Simulation summary

| crystal | symmetry | theory | result |
|---|---|---|---|
| rhombohedral PbHgBr2 | R-3m | HSE06 | computed minimum direct band gap 2.63 eV; computed band gap in the presence of spin-orbit coupling 1.75 eV; computed min. direct gap (incl. SOC) 2.17 eV |
| orthorhombic PbS3O10 | Pbcn | r2SCAN | hole effective mass along [001] 11 m₀; hole effective mass along b 27 m₀; hole effective mass along the a axis 30 m₀ |
| CsSbF4 | Pbam | r2SCAN | r2SCAN band gap without spin-orbit coupling 5.09 eV |
| V5W4Mn | P4/mmm | r2SCAN | shortest V–Mn distance 2.62 Å; shortest V–W distance 2.64 Å |
| trigonal Mg2ZnCl6 | P-31m | r2SCAN+rVV10 | effective mass of electrons 0.54 m₀ |
| orthorhombic RbCe2CuTe4 | Cmcm | r2SCAN+rVV10 | Rb-site Vzz 1.06 ×10²¹ V/m²; EFG asymmetry parameter η at the Rb site 0.42; modulus of the rubidium nuclear quadrupole coupling e²Qq/h 3.43 MHz; highest pure quadrupole resonance frequency of rubidium 1.77 MHz; Cu-site Vzz -1.87 ×10²¹ V/m²; EFG asymmetry parameter η at the Cu site 0.85 |
| monoclinic Y2MnPdO6 | P21/c | r2SCAN+U | volume per atom 11.5 Å³ per atom |
| Na4LiReO6 | C2/m | r2SCAN | electron density-of-states effective mass 3.2 m₀; effective density of states for electrons at T = 300 K 1.5e+20 cm^-3; gap to the next-higher conduction band 0.18 eV; mh 5.9 m₀; valence-band density-of-states effective mass 11 m₀; effective density of states in the valence band at 300 K 8.7e+20 cm^-3 |
| rhombohedral Pd3Te2Se6 | R-3 | r2SCAN | ε2^inter(3 eV) 11; ε2^inter(5 eV) 5.1 |
| tetragonal NiCuZn2 | P4/mmm | r2SCAN | E_f -0.17 eV per atom |
| tetragonal YCrMnSi2 | I-4m2 | r2SCAN | volume per atom 16.9 Å³ per atom |
| Ta3Nb4Mo | P4/mmm | r2SCAN | average net Bader charge per Ta atom -0.09 e; average net Bader charge per Nb atom 0.22 e; average net Bader charge per Mo atom -0.60 e |